Al2RuO6 (space group P321)
functional: r2SCAN meta-GGA
E_f: -2.17 eV atom⁻¹

BaAu2O2 (space group I41/amd)
functional: r2SCAN meta-GGA
E_f: -1.27 eV atom⁻¹

Hg3SeS2 (space group Cc)
functional: HSEsol
E_f: -0.28 eV atom⁻¹

BiCu3Fe4O12 (space group R-3)
functional: r2SCAN meta-GGA
E_f: -1.24 eV atom⁻¹

TaV3Al12 (space group P42/mnm)
functional: r2SCAN meta-GGA
E_f: -0.34 eV atom⁻¹

Sr2Ca3O5 (space group C2/m)
functional: r2SCAN meta-GGA
E_f: -3.09 eV atom⁻¹

Sc6MnNi (space group Amm2)
functional: r2SCAN meta-GGA
E_f: -0.13 eV atom⁻¹

AlSn2Se5F (space group C2/m)
functional: r2SCAN+rVV10
E_f: -1.03 eV atom⁻¹